DFT results

In2SSe2 (No. 164) by DFT (LDA) (remark: doubtful: the gap is so narrow that the bands may be crossed or inverted) → calculated smallest direct gap 0.586 eV
Ag2ZnCl4 (No. 39) by DFT-PBEsol → formation energy -0.70 eV per atom